Simulation summary

compound; system; theory; remark; result
fluorinated (-111) surface of monoclinic ZrO2 with 18.0 F atoms per nm²; etch step *ZrF5 + *O + HF(g) + H2O(g) → *ZrF5-F + *O-H + H2O(g) (HF splitting its H-F bond over ZrF5 and O, with H2O as the proton's relay), lateral cell area of 1.33 nm²; r2SCAN+rVV10; "other bonds change too; the saddle covers only a later part of the step; the saddle may be that of another motion; the surface is metastable, as it has a lower form"; "Bader charge of the reacting Zr atom at the transition state 2.79 e; Bader charge of the reacting F atom at the transition state -0.67 e"
α-cristobalite SiO2(101) slab terminated by 4.9 single Si–OH groups per nm² of surface; "etch step (*O)2ZrF2 + HF(g) + H2O(g) → (*O)ZrF3···*OH + H2O(g) (HF adding across the Zr-O back bond, with H2O as the proton's relay; once the site has reacted with 1 HF; Zr in place of the reacting Si atom; the site also has a dative bond to *OH), periodic slab with a lateral area of 1.63 nm²"; r2SCAN+rVV10; charges from the smooth valence density; "Bader charge of the reacting Zr atom at the transition state 2.80 e; Bader charge of the reacting F atom at the transition state -0.76 e"
β-ZrF4(100) surface; ligand transfer F* + AlCl(CH3)2 → Cl* + AlF(CH3)2, which hands Cl to a top Zr atom (originally bonded to 6 F), lateral cell area of 1.54 nm²; r2SCAN+rVV10; -; "Bader charge of the reacting Zr atom at the transition state 2.84 e; Bader charge of the reacting F atom at the transition state -0.85 e; Bader charge of the reacting Al atom at the transition state 2.42 e; Bader charge of the reacting Cl atom at the transition state -0.65 e"